Computed values

r2SCAN predicts that neutral Nb on the Rh site (site 2 of 2) in HfNbRh6 (P4/mmm) (32-atom cell, from the pure elements) has a defect formation energy of 0.85 eV.
HSE06 gives a neutral Cl self-interstitial in Cs2RbAlCl6 (Fm-3m) (30-atom cell, from the pure elements) a defect formation energy of 1.08 eV.
PET-OMAD-S (machine-learned potential) gives a neutral missing Pt atom in Ru3PtPd2Si3 (Pm) (36-atom cell, from the pure elements) a defect formation energy of 1.37 eV.
PET-OMat-S (machine-learned potential) gives a neutral La vacancy in La2Au4GaSi3 (P-4m2) (30-atom cell, from the pure elements) a defect formation energy of 3.92 eV.
SevenNet-l3i5 (machine-learned potential) gives a neutral missing O atom in BaAu2O2 (I41/amd) (30-atom cell, from the pure elements) a defect formation energy of 1.94 eV.
PET-OMat-S (machine-learned potential) gives a neutral missing Rb atom (next to 2 Br, 3 Cl and 1 H) in Rb4HCl2Br (P2/m) (32-atom cell, from the pure elements) a defect formation energy of 2.24 eV.
rMS-RPBEl gives a neutral P self-interstitial in Al2NP (P-4m2) (32-atom cell, from the pure elements) (remark: doubtful: it includes the strain energy of another functional's geometry) a defect formation energy of 2.15 eV.
rVV10 gives a neutral Te vacancy in Zr3Te2 (I4/mmm) (25-atom cell, Zr-rich) a defect formation energy of 1.36 eV.
HSE06 gives neutral Ag on the P site in RhAgP2O8 (P-1) (36-atom cell, from the pure elements) (remark: doubtful: it includes the strain energy of another functional's geometry) a defect formation energy of 11.90 eV.
PBEsol gives a neutral missing N atom in Zr3N2 (R-3c) (30-atom cell, Zr-rich) a defect formation energy of 0.02 eV.
PBEsol predicts that a neutral Te vacancy in PtTe2 (Pa-3) (24-atom cell, Pt-rich) (remark: doubtful) has a defect formation energy of 1.29 eV.
BEEF-vdW predicts that neutral Se on the Zn site (site 3 of 5) in HgZn5Se3Te3 (P3m1) (36-atom cell, from the pure elements) (remark: doubtful: it includes the strain energy of another functional's geometry) has a defect formation energy of 2.61 eV.
r2SCAN+SOC predicts that a neutral missing Zr atom in ScZrSi (P4/nmm) (24-atom cell, from the pure elements) has a defect formation energy of 1.76 eV.
PBEsol predicts that a neutral K vacancy (9-fold site) in KAs (P212121) (32-atom cell, K-rich) has a defect formation energy of 1.57 eV.
r2SCAN+SOC gives a neutral In-on-Hf antisite (13-fold site) in Hf6PdIn2 (P-62m) (27-atom cell, from the pure elements) a defect formation energy of 0.43 eV.
r2SCAN predicts that a neutral As self-interstitial in InGa3Al2As6 (P1) (24-atom cell, from the pure elements) has a defect formation energy of 3.37 eV.
N12 gives neutral Ti on the Al site in Ti2MoAlC2 (P63mc) (48-atom cell, from the pure elements) (remark: doubtful: it includes the strain energy of another functional's geometry) a defect formation energy of 0.91 eV.
SevenNet-0 (machine-learned potential) gives neutral Si on the C site in Sc2Cr2CSi2 (C2/m) (28-atom cell, from the pure elements) a defect formation energy of 1.57 eV.
PBEsol gives a neutral Al-on-Ga antisite (4-fold site) in Ba2ZnGa3Al4 (P-4m2) (30-atom cell, from the pure elements) a defect formation energy of 0.31 eV.
optB88-vdW gives a neutral Y vacancy (next to 3 As, 2 P and 1 S) in Y8As4P3S (R-3m) (32-atom cell, from the pure elements) (remark: doubtful: it includes the strain energy of another functional's geometry) a defect formation energy of 5.50 eV.
r2SCAN gives a neutral missing C atom in HfZr4C4 (I4/m) (36-atom cell, from the pure elements) a defect formation energy of 2.29 eV.
BLYP predicts that a neutral missing C atom (site 3 of 3) in GeSi4C5 (C2) (40-atom cell, from the pure elements) (remark: doubtful: it includes the strain energy of another functional's geometry) has a defect formation energy of 3.13 eV.
r2SCAN+D3(BJ) gives a neutral missing Ga atom (site 8 of 8) in Ga8Te3Se3S2 (Cm) (32-atom cell, from the pure elements) (remark: doubtful: it includes the strain energy of another functional's geometry) a defect formation energy of 2.58 eV.
MACE-MPA-0 (machine-learned potential) gives neutral Ni on the Al site (12-fold site) in G-phase Ti6Ni7Al16 (29-atom cell, from the pure elements) a defect formation energy of 0.30 eV.